Q: What does PBEsol ΔSCF on r²SCAN+rVV10 geometries give for a Cl atom (in Cl2HOSi; bonded to Si; one of 2 alike) of the adsorbed product of the step O-SiCl3* + H2O → O-SiCl2(OH)* + HCl (earlier: SiCl4 binds at O-H and loses Cl as HCl) on a-SiO2 (4.1 OH/nm²) (adsorbed at an areal density of 0.69/nm²) (remark: not checked against measurements; one small patch, and a learned potential made the glass; the surface is metastable, as it has a lower form; the product may have lower forms)?
A: The Cl 2p3/2 CLS vs. Si-bonded Cl in gas-phase SiCl4 is -0.82 eV.

Q: What does PBEsol ΔSCF on r²SCAN+rVV10 geometries give for a Cl atom (bonded to Mo, and to Hf of the surface; Cl-Mo 2.77 Å, Cl-surface Hf 2.56 Å) of intact adsorbed MoOCl4 on hydroxylated monoclinic HfO2(-111), with 2.3 terminal OH and 2.3 bridging OH per nm² (coverage 0.76 per nm²) (remark: not checked against measurements; partly dissociated, with a bond stretched by over 18%; a bond of the surface opens)?
A: The Cl 2p3/2 CLS vs. Mo-bonded Cl in gas-phase MoOCl4 is -2.40 eV.

Q: What does RPBE ΔSCF on r²SCAN+rVV10 geometries give for a Cl atom (bonded to Mo, and to 2 Co of the surface) of intact adsorbed MoO2Cl2 on bare Co(0001) surface (adsorbed at an areal density of 1.19/nm²) (remark: not checked against measurements; partly dissociated, with a bond stretched by over 18%; at best metastable, as a reacted form is lower)?
A: The chemical shift of the chlorine 2p3/2 binding energy relative to chlorine bonded to molybdenum in MoO2Cl2 vapour, corrected by adding the work function of the adsorbate-free surface is -2.94 eV.

Task: estimate the RPBE ΔSCF on r²SCAN+rVV10 geometries result for a Cl atom (bonded to W; one of 3 alike) of intact adsorbed WCl6 on clean RuAl(110) (adsorbed at an areal density of 1.00/nm²) (remark: not checked against measurements; at best metastable, as a reacted form is lower; a charge-transfer final state, so the main line may lie higher).
Answer: chemical shift of the chlorine 2p3/2 binding energy relative to chlorine bonded to tungsten in WCl6 vapour, corrected by adding the work function of the adsorbate-free surface -2.96 eV

Q: What does PBEsol ΔSCF on r²SCAN+rVV10 geometries give for a Cl atom (in Cl3Hf; bonded to Hf; one of 3 alike) of reacted HfCl4 (split into Cl3FHf (with F from the slab, on F) and Cl (on Si)) on F–Si(111) (one Si–F bond per top-layer atom) (adsorbed at an areal density of 0.87/nm²) (remark: not checked against measurements; an idealized termination; other products may be lower)?
A: The Cl 2p3/2 CLS vs. Hf-bonded Cl in gas-phase HfCl4 is -1.01 eV.

Task: estimate the r²SCAN ΔSCF on r²SCAN+rVV10 geometries result for a Cl atom (bonded to In of the surface; accepting an H bond from O) of reacted SiMe3Cl (split into C3H9Si (on O) and Cl (on In)) on amorphous InGaZnO4 with 6.9 OH per nm² (coverage 0.86 per nm²) (remark: not checked against measurements; one small patch, and a learned potential made the glass; the surface is metastable, as it has a lower form; other products may be lower).
Answer: ΔEB(Cl 2p3/2) vs. Si-bound Cl in SiMe3Cl(g) -1.74 eV, initial-state part of the Cl 2p3/2 shift (relative to Cl bonded to Si in gaseous SiMe3Cl) -0.27 eV and final-state (screening) part of the Cl 2p3/2 shift (relative to Cl bonded to Si in gaseous SiMe3Cl) -1.47 eV

Task: estimate the PBEsol ΔSCF on r²SCAN+rVV10 geometries result for a Cl atom (in Cl2Hf; bonded to Hf) of the adsorbed product of the step O-H* + O-HfCl3* → (O)2HfCl2* + HCl (earlier: HfCl4 binds at O-H and loses Cl as HCl) on surface-hydroxylated (0001) α-Al2O3 (areal density of bridging OH = 15.3 nm⁻²) (adsorbed at an areal density of 0.73/nm²) (remark: not checked against measurements; the product may have lower forms).
Answer: Cl 2p3/2 CLS vs. Hf-bonded Cl in gas-phase HfCl4 -3.76 eV

Task: estimate the RPBE ΔSCF on r²SCAN+rVV10 geometries result for a Cl atom (bonded to 3 Mo of the surface; one of 2 alike) of reacted TaCl5 (split into Cl3Ta (on Mo) and 2 × Cl (on Mo)) on bare Mo(110) surface (adsorbed at an areal density of 0.89/nm²) (remark: not checked against measurements; other products may be lower).
Answer: Cl 2p3/2 binding energy plus the adsorbate-free surface's work function, minus the mean 2p3/2 binding energy of the inequivalent Cl atoms bonded to Ta in gaseous TaCl5 -1.95 eV

Task: estimate the HSE06 ΔSCF on r²SCAN+rVV10 geometries result for a Cl atom (in ClMoO2; bonded to Mo) of the adsorbed product of the step O-H* + MoO2Cl2 → O-MoO2Cl* + HCl on hexagonal La2O3(0001) hydroxylated to 10.0 OH groups/nm² (adsorbed at an areal density of 0.83/nm²) (remark: not checked against measurements; one of several forms of this termination; the surface is metastable, as it has a lower form; the product may have lower forms; a little less sure, as it converged slowly).
Answer: Cl 2p3/2 CLS vs. Mo-bonded Cl in gas-phase MoO2Cl2 -4.18 eV

Q: What does RPBE ΔSCF on r²SCAN+rVV10 geometries give for a Cl atom (in ClSi; bonded to Si) of reacted SiH3Cl (split into ClSi (on Ir) and 3 × H (on Ir)) on bare Ir(111) (coverage 0.98 per nm²) (remark: not checked against measurements; other products may be lower)?
A: The chemical shift of the chlorine 2p3/2 binding energy relative to chlorine bonded to silicon in SiH3Cl vapour, corrected by adding the work function of the adsorbate-free surface is -1.26 eV.

Q: What does RPBE ΔSCF on r²SCAN+rVV10 geometries give for a Cl atom (bonded to Al of the surface) of the adsorbed product of the step MoCl4* → MoCl3* + Cl* (earlier: MoCl5 dissociates at its bond to Cl) on bare Al(111) surface (adsorbed at an areal density of 0.91/nm²) (remark: not checked against measurements; the product may have lower forms)?
A: The chemical shift of the chlorine 2p3/2 binding energy relative to chlorine bonded to hydrogen in HCl vapour, corrected by adding the work function of the adsorbate-free surface is -4.91 eV.

Task: estimate the PBEsol ΔSCF on r²SCAN+rVV10 geometries result for a Cl atom (in Cl4W; bonded to W) of the adsorbed product of the step WCl5 → WCl4* + Cl* on bare Ru(0001) surface (adsorbed at an areal density of 0.99/nm²) (remark: not checked against measurements; the product may have lower forms).
Answer: chemical shift of the chlorine 2p3/2 binding energy relative to chlorine bonded to hydrogen in HCl vapour, corrected by adding the work function of the adsorbate-free surface -4.01 eV